Computed values

phonons alone in PBEsol, with the spins held in order, at 300 K gives AlB2-type manganese diboride (P6/mmm) a ρ_ph(300 K) of 27.09 μΩ-cm and an electron MFP for e-ph scattering ℓ_e-ph(300 K) of 9.4 nm. As measured, MnB2 (P6/mmm) has a resistivity of 71 μΩ cm (293 K).
r2SCAN+DMFT at 600 K with no U on the anions predicts that O9Sr3TaTi2 (P-3c1) (double counting: following, bands: r2scan, kelvin: 600, wavelength: 5000) has a band gap in the paramagnetic state (DMFT optics) of 0.0 eV, a R(5000 nm) from DMFT of 93 %, a DMFT-calculated linear absorption coefficient for 5000 nm light of 25.5 per μm, a ratio of DMFT to DFT optical spectral weight up to 0.5 eV of 86 %, a flat-surface solar absorptivity calculated by DMFT of 77 % and a T_vis of a 10 nm metal film from DMFT of 94 %.
PBEsol predicts that CrB2 (chromium diboride) (R-3m) has a room-temperature resistivity of 11.1 μΩ-cm. Experimentally, CrB2 (P6/mmm) has a resistivity of 84 μΩ cm (293 K).
HSE06 gives AlC3NSi3 (P3m1) (temperature: 300, grain: 20) a largest principal value of the lattice thermal conductivity tensor at 300 K (HSE06, phonon BTE) of 325.52 W/mK, an isotopically pure mean κ_L at 300 K (HSE06, BTE) of 305.43 W/mK, a four-phonon scattering rate normalized to the total rate for heat-carrying phonons at 300 K (BTE at the HSE06 level) of 1.2 %, a phonon mean-free-path at a normalised accumulated thermal conductivity of 0.5 at 300 K (Peierls–Boltzmann equation, HSE06) of 399.2 nm, a BTE-calculated a-axis lattice thermal conductivity κ_L at T = 300 K at the HSE06 level of 325.52 W/mK and a κ_ph,b (300 K, HSE06 BTE) of 325.52 W/mK.
Meep, on r2SCAN gives Co2GaAl (Fm-3m) a dense L/S contrast of the mask of 98.6 % and a best focus (BF) difference between two pitches on the photomask of 7.2 nm.
r2SCAN, from the optical spectrum gives Hf8Li3MgN16Zr4 (Fmm2) a plasma frequency of the Drude term of 4.25 eV.
r2SCAN gives O7SnV2 (Pa-3) a shear modulus of elasticity of 32 GPa and a Young's modulus of 83 GPa.
r2SCAN predicts that the (1-10) facet of Ag2Cd3HgO24Sr4V6 (P1) (remark: perhaps lowered by a distortion) has a surface energy of 0.56 J/m^2.
r2SCAN+U predicts that FeNbO8Ti2 (Amm2) has a largest atomic magnetic moment of 4.02 μ_B, a volume magnetization μ_0M of 0.00 T and an energy advantage of parallel spin alignment over the best alternative arrangement of -8 meV per magnetic atom.
r2SCAN predicts that Ti5Ge2N8 (R-3m) has a spectral width of the transparent region above the lowest plasmon frequency of 0.00 eV, a hyperbolic window width ΔE of 0.32 eV, a CIE 1976 a,b chroma of 20, a perceptual lightness L* of 44, a CIELAB red–green component of 17 and a CIE b* of -9.
r2SCAN with the coupling to phonons predicts that NbO5Ti4 (C2/m) (spin-orbit: if heavy) has a γ (r2SCAN, with SOC correction if any) of 18.17 mJ/(mol K²).
r2SCAN, from the Fermi surface predicts that Ti5Si3 (P63/mcm) has a mean free-carrier plasma frequency ω_pl of 2.58 eV.
AMSET without the carriers' screening of phonons (r2SCAN's bands fitted to HSE06's, with spin-orbit coupling) gives Bi2Sr4Te (I-42d) (temperature: 600, bands: hse06, carriers: electrons, doping: 19) a Seebeck coefficient calculated with AMSET at 600 K and an electron concentration of 10¹⁹ cm⁻³ of -167 μV/K, a peak n-type thermoelectric power factor S²σ at 600 K from AMSET of 3.0 μW/(cm K²), an AMSET-calculated best-axis power factor (PF) at 600 K, maximized over electron concentration of 5.7 μW/(cm K²), a thermoelectric power factor (PF) anisotropy ratio, best/worst axis, with electron doping optimised for the best axis (AMSET, T = 600 K) of 3.4 and a peak dimensionless figure of merit for electron carriers at 600 K with an assumed phonon thermal conductivity κ_ph of 0.16.
r2SCAN gives MnSi6C5N2 (Pnnm) a formation energy of -0.49 eV/atom.
r2SCAN predicts that MoC (molybdenum monocarbide) (I41md) has a calculated band-gap energy of 0.00 eV. When MoC (phase not stated) is measured, the band gap is 0 eV (a metal, no gap).
AMSET without the carriers' screening of phonons (r2SCAN's bands fitted to HSE06's, with spin-orbit coupling) predicts that AlGe6Li (P-1) (temperature: 900, bands: hse06, carriers: holes, doping: 19) has a polar optical phonon (POP) fraction of intrinsic hole scattering at 900 K of 64 %, a 1/τ_POP (holes, pure crystal, 900 K) of 6.1 per ps, an AMSET electrical conductivity at 900 K for a hole concentration of 10¹⁹ cm⁻³ of 536 S/cm and a Seebeck coefficient calculated with AMSET at 900 K and a hole concentration of 10¹⁹ cm⁻³ of 359 μV/K.
r2SCAN gives the (10-11) surface of UNi3 (P63/mmc) a surface energy of 1.82 J/m^2.
r2SCAN with the gap of HSE06, with independent particles gives Ba2GaLaSe5 (Ima2) (gap: HSE06, wavelength: 248, period: 100, width: 30, height: 150) an index of refraction of the film at 248 nm of 2.98 and an optical constant k of the film at 248 nm of 1.38.
r2SCAN predicts that H3Li2Pd (Cmcm) has a total magnetic moment per atom of 0.00 μ_B/atom.
HSE06 predicts that CuSiB6 (P21/c) (no spin) has a calculated band-gap energy of 1.52 eV.
r2SCAN predicts that HfIrSn (F-43m) has an α²F-weighted log-average phonon energy from r2SCAN of 11.8 meV, a λ_L (clean limit, r2SCAN) of 64 nm, a ξ_clean (r²SCAN) of 87 nm, a Fermi-surface variation of the superconducting energy gap Δ calculated with r2SCAN of 8 % and a r2SCAN product λ⟨ω²⟩ of EPC constant and mean square phonon frequency of 135 meV².
r2SCAN+U predicts that CaMn3O4 (Pm-3m) has an incompressibility of 147 GPa.
r2SCAN gives AsGaPd (F-43m) a total magnetic moment per atom of 0.00 μ_B/atom.
r2SCAN+rVV10 gives the (210) facet of PoTe (P2) a surface energy of 0.31 J/m^2.
HSE06 gives Na4Ni2Si19 (P4232) a total magnetic moment per atom of 0.00 μ_B/atom.
r2SCAN gives the (10-11) surface of LiBO2 (R-3c) (remark: perhaps lowered by a distortion) a surface energy of 0.19 J/m^2.
HSE06 gives Sn2Ge (P42/ncm) a calculated minimum direct band gap of 1.00 eV.
r2SCAN gives WO3 (tungstic oxide) (I23) a formation energy of -2.31 eV/atom. Experiment gives WO3 (yellow, P21/c) a formation enthalpy of -840 kJ/mol (298 K).
r2SCAN predicts that the (11-28) facet of Ba4Ga5Zn3 (P-6m2) has a surface energy of 0.69 J/m^2.
r2SCAN+U predicts that MgNiMnF6 (P42nm) has a shear modulus of elasticity of 41 GPa and a Young's modulus of 108 GPa.
HSE06 gives As39B39GeSi (Pmm2) a calculated band-gap energy of 1.10 eV.
r2SCAN+U predicts that Bi3Co2NbO9 (P21/c) has an average volume per atom of 12.8 Å³/atom.